DFT results

PBEsol on r²SCAN+rVV10 geometries gives a free-standing (0001) film of 7 cation layers cut from wurtzite (P63mc) AlN (2×2 cell, with 3 × (OH⁻ added on the positive face and H⁺ added on the negative face), doped with 1 Lu for Al per 33 Å² cell, dopants in the outermost cation layer at the polarization's positive face) (remark: not checked against measurements; includes a lasting rearrangement of the host; sensitive to the arrangement of H) a change on doping in the vacuum-level step (polarization's positive face minus polarization's negative face) of -0.20 eV.